Compound & Space group & Theory & Result \\
\hline
Y$_2$MnNi$_9$ & P4/mmm, No. 123 & r²SCAN & net moment 0.6 μB/atom \\
Cr2AsTe6 & P-31m & r2SCAN+rVV10 & theoretical band gap with spin-orbit coupling 0.00 eV \\
Rb$_4$V$_3$F$_{10}$ & I4/mmm, No. 139 & r2SCAN+U shifted to the HSE06 gap & refractive index at long wavelengths 1.52; electronic permittivity 2.31; refractive index at 589 nm 1.53; birefringence at long wavelengths 0.002; birefringence at 589 nm 0.002; Abbe number 71 \\
Zr$_5$N$_2$ & C2/c, No. 15 & r²SCAN & mean interband ε2 from 800 to 2500 nm 38 \\
Y$_2$Pt$_4$Ga$_3$Ge & P$\bar{4}$m2, No. 115 & r²SCAN & plasma frequency 3.93 eV; rms Fermi velocity 6.27 ×10⁵ m/s; resistivity times mean free path 20.2 ×10⁻¹⁶ Ω m²; lowest plasma frequency 2.02 eV; highest plasma frequency 4.60 eV; resistivity times mean free path along best axis 14.7 ×10⁻¹⁶ Ω m² \\
ScPd2Zn & Fm-3m & r²SCAN & states at the Fermi level 0.56 per eV per atom \\
SbI$_3$Cl$_8$ & P$\bar{1}$, No. 2 & r2SCAN+rVV10 & band centre from the valence band top (filled shells, Cl 3p) -2.49 eV \\
Pd$_4$In$_3$Ga$_4$ & Immm, No. 71 & r²SCAN & energy of formation -0.4 eV/atom \\
KNpN$_2$ & C2/m, No. 12 & r²SCAN & electron density of states mass 11 m_e; effective density of conduction states at 300 K 9.7e+20 per cm³; distance to the next conduction band of its spin 0.24 eV; hole density of states mass 29 m_e; effective density of valence states at 300 K 4e+21 per cm³; distance to the next valence band of its spin 0.00 eV \\
Ti$_3$RuTe$_6$ & R$\bar{3}$, No. 148 & r2SCAN + SOC & magnetic anisotropy constant -0.42 MJ/m³; magnetic anisotropy energy -0.21 meV per magnetic atom; spin magnetisation 0.09 T \\
KNiAsCl$_6$ & P312, No. 149 & r2SCAN+U+rVV10 & electrons per atom (filled shells, K 3p) 6.0; band centre from the valence band top (filled shells, K 3p) -11.90 eV; electrons per atom (filled shells, Ni 3d) 8.3; band centre from the valence band top (filled shells, Ni 3d) -3.43 eV; electrons per atom (filled shells, As 4s) 2.0; band centre from the valence band top (filled shells, As 4s) -8.94 eV \\
MgCo$_4$Al$_8$ & I4/mmm, No. 139 & r²SCAN & elastic constant (C11) 270 GPa; elastic constant (C12) 75.2 GPa; elastic constant (C13) 63.5 GPa; elastic constant (C33) 255 GPa; elastic constant (C44) 64.4 GPa; elastic constant (C66) 77.6 GPa \\
Ca$_2$NF (calcium nitride fluoride) & R$\bar{3}$m, No. 166 & r2SCAN + SOC & valence spin splitting 0.00 meV; valence spin splitting coefficient α 0.00 eV Å; conduction spin splitting 0.00 meV; conduction spin splitting coefficient α 0.00 eV Å \\
Ti$_4$Ta$_2$WMo$_2$ & P$\bar{1}$, No. 2 & r²SCAN & states at the Fermi level per eV per atom of its element (Ti 3d) 1.02; states at the Fermi level per eV per atom of its element (Ta 5d) 0.71; states at the Fermi level per eV per atom of its element (W 5d) 0.50; states at the Fermi level per eV per atom of its element (Mo 4d) 0.45 \\
Sr3V2S8 & R-3m & HSE06 & theoretical least direct gap 2.10 eV; theoretical band gap with spin-orbit coupling 1.84 eV \\
Zr$_3$AuAl$_3$ & Cmcm, No. 63 & r²SCAN & unscreened plasma energy of free electrons 3.34 eV; least unscreened plasma energy over polarisations 2.29 eV; lowest plasmon 16.03 eV; sunlight absorbed by an opaque piece 46 %; daylight through a 10 nm film 31 %; width of hyperbolic range 0.00 eV \\